DFT results

r2SCAN+D3(BJ) gives neutral antisite Bi on the Se sublattice (3-fold site) in Bi3 Se4 (R-3m) (28-atom simulation cell) a mean outward shift of the defect site's first shell of neighbours of -0.031 Å and a largest shift of a host atom of 0.168 Å.
LDA predicts that a sheet of WSeTe (P-3m1) (3 layers) (remark: doubtful) has an electron affinity of 4.09 eV.
MACE-MPA-0 (machine-learned potential) predicts that the C1 N2 Nb1 Ti2(010) surface (Imm2) (8.6 Å thick) has a surface energy of 1.49 J/m2.
SevenNet-l3i5 (machine-learned potential) predicts that Nb1 S1 Se1 (R3m) (remark: doubtful: it includes the strain energy of another functional's geometry) has a formation energy of -0.90 eV/atom.
MACE-MPA-0 (machine-learned potential) predicts that an Ag dopant on a Si site (6-fold site) in O8 Si3 Sn1 (Immm) (1/12 substitution) has a substitution energy of 9.03 eV.
PBEsol gives the (11-20) surface of PtSeTe (P3m1) (9.8 Å film) a work function of 4.75 eV.
r2SCAN gives Pt substituting for Co (next to 2 Co, 4 Fe and 6 Ni) in Fe2Co3Ni3 (Pmmm) (8.33% Pt) a spin polarisation near the Fermi level of -61.16 %, a net spin moment of the cell of 50.93 μB and a largest spin moment on one atom of 3.032 μB.
PBE gives the w-aluminum nitride(11-20) surface (6.3 Å thick) a surface energy of 2.19 J/m2.
revTPSS predicts that the neutral H interstitial in B20 chromium monosilicide (32-atom cell, Cr-rich growth conditions) (remark: doubtful: it includes the strain energy of another functional's geometry) has a formation energy of 0.20 eV.
SevenNet-l3i5 (machine-learned potential) gives a Ga dopant on a Zn site in Mg4 O5 Zn1 (R-3m) (1/4 substitution) a substitution energy of 1.27 eV.
PBE+D3 gives the copper(111) surface (Fm-3m) (16.5 Å thick) a density of states within about 0.2 eV of the Fermi level of 0.300 states/eV per atom.
PBEsol gives Zn substituting for Co (next to 8 Co and 4 Mn) in MnCo6Pt (P4/mmm) (8.33% Zn) a lattice constant a of 3.571 Å, a lattice constant c of 7.106 Å, a mean distance from the doped site to its 12 nearest neighbours of 2.529 Å and a change in volume per atom of 3.581 %.
LDA predicts that an As dopant on an O site (6-fold site) in BST50 (R3m) (1/18 substitution) has a calculated widest gap near the Fermi level of 0.210 eV and a calculated gap between filled and empty levels of 0.000 eV. As measured, Ba0.5Sr0.5TiO3 (alloy, Pm-3m) has an optical gap of 3.2 eV (film, spin-coated at 8000 rpm on Si, annealed at 850 C, Tauc plot from reflectance).
PBE predicts that Pt1 Si2 Zr1 (Pmn2<sub>1</sub>) has a lowest optical phonon at the zone centre (negative if imaginary) of 78.88 cm⁻¹.
PBE predicts that a neutral C vacancy defect in C1 N2 Nb3 (Amm2) (30-atom simulation cell) has a density of states within about 0.4 eV of the Fermi level of 0.358 states/eV per atom.
PBE predicts that a sheet of GeBi2S2Te2 (R3m) (1 layer) (remark: doubtful) has an ionization potential of 6.03 eV.
r2SCAN predicts that the (11-20) surface of ZnSiN2 (R3m) (9.3 Å film) has an ionization potential of 5.57 eV.
PBEsol gives a Cd dopant on an Al site (next to 10 Al and 2 Ni) in nickel trialuminide (Cmmm) (1/24 substitution) a density of states within about 0.4 eV of the Fermi level of 0.432 states/eV per atom.
PBE gives a sheet of Na2ReIBr5 (remark: doubtful: it includes the strain energy of another functional's geometry) a formation energy of -0.90 eV/atom.
PBE gives Ni4 Ti1 W1 (C2/m) a shortest distance between two atoms of 2.551 Å.
PET-OMAD-S (machine-learned potential) predicts that a neutral In vacancy defect (site 4 of 6) in As1 In3 P2 (P3m1) (36-atom simulation cell, with respect to the elemental phases) has a formation energy of 3.92 eV.
PBE gives S4 Sc1 Si4 V2 Y1 (I4mm) (remark: doubtful: it includes the strain energy of another functional's geometry) a formation energy of -0.82 eV/atom.
PBE+rVV10L predicts that nickel disilicide (Fm-3m) (remark: doubtful) has a density of states within about 0.4 eV of the Fermi level of 0.265 states/eV per atom.
PBE0@PBE gives the (11-20) surface of CuPt-ordered Ga2PAs (R3m) (7.8 Å film) an ionization potential of 5.87 eV.